Formula, Space group, Functional, Remark, Magnetization M [μ_B/atom]
AlTaO4, I41/a, PBEsol, -, 0.00
LiO6PaU, Pbcn, HSE06, -, 0.00
NiS5TiY, R3, r2SCAN+rVV10, the magnetic order is undecided, 0.02
MoNiO3, Pm, r2SCAN+U, -, 0.40
Ti3NbAs5, Cm, r2SCAN+rVV10, -, 0.00
Ru3Pd, P63/mmc, r2SCAN, -, 0.00
Ca3La2N4, Cm, r2SCAN, -, 0.00
Ga8C, P63/mmc, r2SCAN, -, 0.00